When zinc blende AlN doped with 25% Y on the cation sites (zero pressure, one Al36Y12N48 SQS) is calculated with PBEsol (remark: not checked against measurements), the relative energy with respect to the wurtzite phase is 140.1 meV per formula unit.

When Zr-doped rocksalt Al0.75Sc0.25N with Zr on 12.5% of cation sites and charge-compensating cation vacancies on 4.17% (zero pressure, one Al28Sc12Zr6N48 SQS) is calculated with LDA (remark: the same calculation in r2SCAN+rVV10 missed its lab check), the relative energy with respect to the wurtzite phase is -17.8 meV per formula unit.

We ran LDA on layered hexagonal (held flat) Al0.83Sc0.17N with Y on 2.08% of the cation sites (stress-free, one quasi-random Al39Sc8YN48 cell) (remark: not checked against measurements) and found that its relative energy with respect to the wurtzite phase is 101.1 meV per formula unit.

When planar-constrained hexagonal h-Al0.67Sc0.33N with 2.08% of the cations replaced by Mg and 2.08% by Hf (zero pressure, one Al30Sc16HfMgN48 SQS) is calculated with LDA (remark: not checked against measurements), the relative energy with respect to the wurtzite phase is 19.7 meV per formula unit.

When zinc blende Al0.75Sc0.25N with Ge on 12.5% of the cation sites and compensating vacancies on 4.17% of the cation sites (stress-free, one quasi-random Al28Sc12Ge6N48 cell) is calculated with HSE06 on r2SCAN+rVV10 geometries (remark: not checked against measurements), the relative energy with respect to the wurtzite phase is 95.1 meV per formula unit.

When sphalerite-structure AlN:(Zn,W) with 6.25 at.% Zn and 2.08 at.% W relative to all cations (zero pressure, one Al44Zn3WN48 SQS) is calculated with LDA (remark: not checked against measurements), the relative energy with respect to the wurtzite phase is 26.2 meV per formula unit.

We ran PBEsol on layered hexagonal (held flat) AlN with Sc on 4.17% of the cation sites (stress-free, one quasi-random Al46Sc2N48 cell) (remark: not checked against measurements) and found that its relative energy with respect to the wurtzite phase is 161.7 meV per formula unit.

We ran PBEsol on layered hexagonal Ga0.75Sc0.25N alloyed with La (2.08% of the cation sublattice), flat layers imposed (zero pressure, one Ga35Sc12LaN48 SQS) (remark: not checked against measurements) and found that its relative energy with respect to the wurtzite phase is 247.8 meV per formula unit.